Calculated properties

We ran r²SCAN+rVV10 with HSE06 band edges on P21/m Ta2Se3(10-1) on Pmc21 AlGaN2(010) [wurtzite (10-10)] (remark: this method failed a lab check: a barrier's change between two metals on one substrate) and found that its n-type Schottky barrier is 2.35 eV and its p-type Schottky barrier is 2.04 eV.
We ran r²SCAN+rVV10 with HSE06 band edges on TiN(001) on CdF2(110) (fluorite structure) and found that its n-type Schottky barrier is -0.45 eV.